Computed values

Within r2SCAN+rVV10, the reaction MoOCl4* + H2 → MoHOCl3* + HCl on amorphous MoO3 with 4.1 OH per nm² (a model of molybdenum's native oxide), carrying the product of O-H* + MoCl5 → O-MoCl4* + HCl (with that O pulled off the surface) (cell footprint 1.46 nm²) (remark: not checked against measurements; an approximate top, which may be no true saddle; one patch of a glass that a learned potential made; the precursor's own reaction is doubtful) is found to have a ΔETS (vs. separated reactants) of 1.24 eV. The reaction Al(iBu)3 → Al(iBu)2* + iBu* (Al(iBu)3 = triisobutylaluminium) at a full inhibitor layer of butanethiol (bound by BuSH → C4H9S* + ½ H2; 6.1 per nm²), less one molecule per cell, on bare W(110) (1.48 nm² cell) was studied in optB88-vdW//r2SCAN+rVV10 (remark: not checked against measurements; from a constrained structure, not a true saddle; the inhibitors move aside, over an unknown barrier; the reference layer relaxed to a lower form), where its ΔETS (vs. separated reactants) equals 5.94 eV, its surface reaction barrier starting from the adsorbed state equals 6.96 eV and its change in transition-state energy due to the inhibitor (inhibited − uninhibited, most favorable site on each) equals 8.50 eV. Within rev-vdW-DF2//r2SCAN+rVV10, the reaction SiH3(NSi2H6) → SiH2(NSi2H6)* + H* at a full inhibitor layer of butanethiol (bound by BuSH → C4H9S* + ½ H2; 5.6 per nm²), less one molecule per cell, on clean TiN(100) (cell footprint 1.78 nm²) (remark: not checked against measurements; the reference layer relaxed to a lower form) is found to have a ΔETS (vs. separated reactants) of 1.30 eV, a change in transition-state energy due to the inhibitor (inhibited − uninhibited, most favorable site on each) of 1.77 eV and a reaction energy to the adsorbed products, relative to the separated reactants of 0.28 eV. The reaction [C5H4N]* + MoO2Cl2 → Cl* + [C5H4N]MoO2Cl* at a full inhibitor layer of pyridine (bound by pyridine → C5H4N* + ½ H2; 5.2 per nm²) on bare TaN(100) (cubic, distorted) (cell footprint 1.54 nm²) was studied in optB88-vdW//r2SCAN+rVV10 (remark: not checked against measurements; a higher saddle may lie on the way; from a constrained structure, not a true saddle; its electronic state is in doubt; the ideal slab's distortion is peculiar to this cell; the reference layer relaxed to a lower form; the top is only an upper limit; the top may be a constrained point on the way into the layer), where its ΔETS (vs. separated reactants) equals 2.30 eV. Within HSE06-D3(BJ)//r2SCAN+rVV10, the reaction Ge-H* + MoO2Cl2 → Ge-MoO2Cl* + HCl on Si0.5Ge0.5(100), with OH on each dimer's Si and H on its Ge, on alternate sides of the row (1.22 nm² cell) (remark: r2SCAN+rVV10 missed its lab check on barriers; a lower path may exist; one random arrangement of the alloy) is found to have a ΔETS (vs. separated reactants) of 0.11 eV. Within optB88-vdW//r2SCAN+rVV10, the reaction Ru(EtCp)2 → C14H17Ru* + H* (by C-H scission, on the surface's metal atoms; Ru(EtCp)2 = bis(ethylcyclopentadienyl)ruthenium) at a full inhibitor layer of (dimethylamino)trimethylsilane (bound by SiMe3(NMe2) → SiC3H9* + C2H6N*; 1.1 per nm²) on O-precovered Ru(0001) (θ = 0.25 ML, hcp hollows, 2×2 structure) (cell footprint 1.76 nm²) (remark: not checked against measurements; the inhibitors move aside, over an unknown barrier) is found to have a ΔETS (vs. separated reactants) of 0.35 eV, a surface reaction barrier starting from the adsorbed state of 1.51 eV, a change in transition-state energy due to the inhibitor (inhibited − uninhibited, most favorable site on each) of 1.28 eV and a reaction energy to the adsorbed products, relative to the separated reactants of -0.50 eV. The reaction O-H* + Hf(NMe2)4 → O-Hf(NMe2)3* + HNMe2 (Hf(NMe2)4 = tetrakis(dimethylamido)hafnium) at a full inhibitor layer of 3-hexyne (bound by hexyne + H* → C6H11*; 2.8 per nm²) on wurtzite CoO(0001) with 5.7 bridging OH per nm² (a model of native cobalt oxide) (cell footprint 1.40 nm²) was studied in HSE06-D3(BJ)//r2SCAN+rVV10 (remark: not checked against measurements; from a constrained structure, not a true saddle), where its ΔETS (vs. separated reactants) equals 3.76 eV and its surface reaction barrier starting from the adsorbed state equals 4.36 eV. The reaction O-[C3H9Si]* + Ir(MeCp)(chd) → O-Ir(chd)* + [C3H9Si]MeCp (Ir(MeCp)(chd) = (1,3-cyclohexadiene)(methylcyclopentadienyl)iridium) at a full inhibitor layer of (dimethylamino)trimethylsilane (bound by SiMe3(NMe2) + H* → SiC3H9* + C2H7N; 2.8 per nm²), less one molecule per cell, on amorphous SiO2 with 4.1 OH per nm² (1.45 nm² cell) was studied in rev-vdW-DF2//r2SCAN+rVV10 (remark: not checked against measurements; from a constrained structure, not a true saddle; one patch of a glass that a learned potential made; the slab has a lower form), where its ΔETS (vs. separated reactants) equals 2.81 eV and its surface reaction barrier starting from the adsorbed state equals 3.44 eV.